HSE06 gives a (100)-oriented tetragonal Sr₅Co₂N₄ surface (P4/ncc) (top layer a half layer of Sr, then SrN, from the bulk band edges) an electron affinity of 2.14 eV. HSE06 gives a (101)-oriented tetragonal BiCuOSe surface (P4/nmm) (top layer Bi, then CuO, from the bulk band edges) an electron affinity of 3.07 eV. r²SCAN+rVV10 predicts that the (001) surface of Ba3Al2P4 (Pnma) (ending in P over 2 Al, from the bulk band edges) has an electron affinity of 3.45 eV. r²SCAN+rVV10 predicts that the (110) surface of MgHg3S4 (P-43m) (ending in half a plane of Hg2S2 over MgHgS2, from the bulk band edges) has an electron affinity of 6.34 eV. r²SCAN+U predicts that a (100)-oriented orthorhombic Y₃Ti₄O₁₂ surface (Pnma) (top layer 2 O, then Y and O, from the bulk band edges) has an electron affinity of 2.86 eV. HSE06 gives the (010) surface of ScAl3N4 (Cm) (ending in ScAl3N4 over ScAl3N4, from the bulk band edges) an electron affinity of 0.84 eV. r²SCAN+rVV10 predicts that a (100)-oriented cubic ordered Cd₀.₇₅Zn₀.₂₅Te surface (P4̄3m) (top layer a half layer of Cd, then 2 Te, from the bulk band edges) has an electron affinity of 3.97 eV. HSE06 predicts that a (010)-oriented orthorhombic Cs₃HgCl₅ surface (Pnma) (top layer Cs, then Cl, from the bulk band edges) has an electron affinity of 1.54 eV. HSE06 gives a (101)-oriented monoclinic MgCd₂Te₃ surface (Cc) (top layer MgCd₂Te₃, then MgCd₂Te₃, from the bulk band edges) an electron affinity of 3.84 eV. HSE06 predicts that the (101) surface of LiCaUF8 (I-4) (ending in F over Li, from the bulk band edges) has an electron affinity of 5.89 eV. HSE06 predicts that the (001) surface of Sr2CoN2 (I4/mmm) (ending in Sr over N, from the bulk band edges) has an electron affinity of 0.60 eV. r²SCAN predicts that a (011̄)-oriented triclinic Gd₅Y₁₁O₂₄ surface (P1) (top layer O, then GdO, O and Y₂O, from the bulk band edges) has an electron affinity of 0.77 eV. HSE06 gives a (011)-oriented orthorhombic CsTmZnTe₃ surface (Cmcm) (top layer Zn, then Te, from the bulk band edges) (remark: 4f levels left out) an electron affinity of 2.99 eV. r²SCAN gives a (110)-oriented monoclinic BiInO₃ surface (C2/c) (top layer a half layer of In, then O, from the bulk band edges) an electron affinity of 2.55 eV. r²SCAN gives a (031)-oriented orthorhombic TlF₃ surface (Pnma) (top layer Tl, then 2 F, from the bulk band edges) an electron affinity of 7.38 eV. HSE06 gives a (011̄1)-oriented trigonal Sr₃Cr₂MoO₉ surface (P3̄m1) (top layer Sr₃O₃, then Cr₂MoO₆, from the bulk band edges) an electron affinity of 1.64 eV.